First-principles data

Q: What does DFT-LDA give for CdAs2(100) surface (P4_12_12, tetragonal) (8.4 Å film) (remark: doubtful: it includes the strain energy of another functional's geometry)?
A: The surface energy γ is 0.72 J/m².

Task: estimate the HSEsol result for the (10-10) surface of Y3NiIn5 (P-62m) (6.4 Å film).
Answer: calculated VBM–CBM gap 0.00 eV